Simulation summary

At the SOGGA11 level, tetragonal GaInLi2Se4 in I-4 shows a computed smallest direct gap of 2.814 eV.

At the hybrid DFT (HSE06) level, rhombohedral barium cyanamide in R-3m (+0.5% biaxial strain in the (0001) plane) shows a computed smallest direct gap of 5.066 eV, an energy relative to the unstrained cell of 0.161 meV/atom and a mean in-plane stress, positive in tension of 0.366 GPa.

According to MN12-SX, monoclinic GeO7Sc2Si in Cm (-1.5% biaxial strain in the (001) plane) has a computed smallest direct gap of 6.809 eV.

At the WC level, rhombohedral LiOSeY in R3m shows a computed smallest direct gap of 1.999 eV.

According to DFT (LDA), orthorhombic Cd2Mg2O5Zn in Imm2 has a computed smallest direct gap of 0.571 eV.

At the PBE0@PBE level, CdZn2S3 in P3m1 (+2.4% biaxial strain in the (11-20) plane, other dimensions held) shows a computed smallest direct gap of 3.061 eV.

According to hybrid DFT (HSE06), delafossite copper indium oxide (-0.75% uniaxial strain along [11-20]) has a computed smallest direct gap of 2.650 eV, an energy relative to the unstrained cell of 0.365 meV/atom and a uniaxial stress, positive in tension of -1.136 GPa.

When GeLi2Se4Zn (monoclinic, Pc) is measured, the band gap is 1.86 eV. According to evGW@r2SCAN, tetragonal GeLi2Se4Zn in I-42m has a computed smallest direct gap of 3.188 eV.